[rev-vdW-DF2] bond scission of adsorbed CHCC that gives CCC* and H* on nickel (111) (remark: this method missed its lab check): Ea from the adsorbed reactant = 1.16 eV
[DFT-HSE06] low quartz (SiO2), phosphorus-carbon pair (P_Si–C_Si), charge 0, spin 1/2, about C1 symmetry, nucleus: O with 1 C at 1.37 Å and 1 Si at 1.63 Å, 1.37 Å from the atom with the most spin (remark: this charge is never the stable one): p-projected spin magnetization within the atom's PAW sphere = 0.068 electrons